Computed values

According to DFT (r2SCAN), a (101) slab of cesium tungstate (Pnma) (terminated by 2 O over Cs, from the bulk band edges) has a valence band maximum below the vacuum level of 6.2 eV.